First-principles data

With r2SCAN+D3(BJ), we obtain for SnPt2S4Se2 (space group P3m1) (uniaxial strain ε = +1.5% along [1-100]) (remark: without LO-TO splitting) a highest zone-center phonon frequency of 341 cm-1.